DFT results

Formula & Space group & Case & Theory & Remark & Result \\
\hline
(122) twin boundary of monoclinic HfO2 & - & - & HSE06 & from thin grains and few k-points, so it can be tenths of an eV off & theoretical energy gap 5.66 eV; highest occupied level relative to the bulk valence band maximum 0.05 eV; E_LUL − E_CBM,bulk 0.03 eV \\
Σ3 [1-10] (110)/(114) asymmetrical tilt grain boundary in diamond-structure silicon & - & - & HSE06 & from thin grains and few k-points, so it can be tenths of an eV off; may depend on the cell's size & theoretical energy gap 0.71 eV; highest occupied level relative to the bulk valence band maximum 0.30 eV; E_LUL − E_CBM,bulk -0.11 eV \\
aluminum nitride AlN & No. 186 & ordered alloy with gallium at a site fraction x = 1/6 on the aluminum sublattice, hexagonal wurtzite, P31m-symmetric Al5GaN6 cell with no net charge, shear deformation in the (10-10)[-12-10] system, otherwise stress-free & HSE06 on r2SCAN geometries & on a coarse k-mesh that may miss the band edges & Eg at the highest stress reached in r2SCAN (highest filled to lowest empty state, 0 if the impurity supplies carriers) 4.38 eV \\
sodium chloride NaCl & No. 225 & cleavage along the (111) plane, fracture surfaces ending in Na and Cl layers respectively, originally 1.62 Å apart & r2SCAN & on a k-mesh that may miss the band edges & theoretical Eg (rigid opening δ = 0.15 Å) 5.83 eV; theoretical Eg (rigid opening δ = 0.3 Å) 5.52 eV; theoretical Eg (rigid opening δ = 0.45 Å) 5.14 eV; theoretical Eg (rigid opening δ = 0.6 Å) 4.73 eV; theoretical Eg (rigid opening δ = 0.8 Å) 4.12 eV; theoretical Eg (rigid opening δ = 1.05 Å) 3.34 eV \\
Ge & No. 227 & (111) biaxial tension, equal in-plane strains, zero out-of-plane normal stress & r2SCAN & on a coarse k-mesh that may miss the band edges & bandgap at the r2SCAN peak stress 0.00 eV \\
rutile TiO2 (301)[010] symmetric tilt grain boundary & - & - & r2SCAN & from thin grains and few k-points, so it can be tenths of an eV off; may depend on the cell's size & theoretical energy gap 2.37 eV \\
magnesium fluoride MgF2 & No. 136 & cleavage along the (100) plane, rutile phase, fluorine termination on both faces, cut through a 0.49 Å interlayer gap & r2SCAN & on a k-mesh that may miss the band edges & theoretical band gap of the widely separated, unrelaxed cleaved halves 6.93 eV \\
C & No. 227 & under [110] uniaxial compressive stress & r2SCAN & on a k-mesh that may miss the band edges & theoretical bandgap under a compressive strain of 22% 0.00 eV; theoretical bandgap under a compressive strain of 22.8% 0.00 eV; theoretical bandgap under a compressive strain of 24% 0.00 eV; theoretical bandgap under a compressive strain of 24.5% 0.00 eV; theoretical bandgap under a compressive strain of 25% 0.00 eV; theoretical bandgap under a compressive strain of 26% 0.00 eV \\
free-standing monolayer MoS2 (2H) under 2% biaxial tension & - & - & dielectric-dependent range-separated hybrid r2SCAN & - & theoretical band gap energy 2.24 eV \\
strontium titanium oxide SrTiO3 & No. 221 & cubic perovskite lattice, sheared along [100] on the (001) plane, other strains unconstrained & HSE06 on r2SCAN geometries & in r2SCAN the structure is unstable, or nearly so, even before it's strained; on a coarse k-mesh that may miss the band edges & bandgap at the r2SCAN peak stress 1.38 eV \\
Σ99 (557)[1-10] symmetric tilt grain boundary in rock-salt MgO & - & - & HSE06 & from thin grains and few k-points, so it can be tenths of an eV off; the two grains' band edges are offset, which narrows the gap & theoretical energy gap 5.09 eV; highest occupied level relative to the bulk valence band maximum 0.37 eV; E_LUL − E_CBM,bulk -0.90 eV \\
SiO2 & No. 152 & α-quartz, uniaxial compression along [10-10], all other stress components relaxed & HSE06 on r2SCAN geometries & on a coarse k-mesh that may miss the band edges & bandgap at the r2SCAN peak stress 7.22 eV \\
free-standing monolayer WSe2 (2H) under 4% biaxial tension & - & - & HSE06 & - & theoretical band gap energy 1.49 eV \\
LiTaO3 & R3c & LiNbO3-type structure, in tension along [10-1-1], other stresses relaxed & r2SCAN & on a coarse k-mesh that may miss the band edges & bandgap at the r2SCAN peak stress 4.20 eV \\
aluminum oxide Al2O3 & No. 167 & cleavage along the (0001) plane, corundum-type, cut across the 0.48 Å interlayer gap, Al/Al terminations & r2SCAN & on a k-mesh that may miss the band edges & theoretical Eg (rigid opening δ = 0.15 Å) 7.02 eV; theoretical Eg (rigid opening δ = 0.3 Å) 6.63 eV; theoretical Eg (rigid opening δ = 0.45 Å) 6.04 eV; theoretical Eg (rigid opening δ = 0.54 Å) 5.63 eV; theoretical Eg (rigid opening δ = 0.6 Å) 5.34 eV; theoretical Eg (rigid opening δ = 0.8 Å) 4.36 eV \\
Si3N4 & P63/m & β-Si3N4-type structure, in tension along [0001], other stresses relaxed & HSE06 on r2SCAN geometries & on a coarse k-mesh that may miss the band edges & bandgap at the r2SCAN peak stress 2.61 eV \\